Calculated properties

CaBaHfZrO6 in Pm, +3% uniaxial strain along [100], other dimensions held by HSE06@PBE → computed band gap 5.43 eV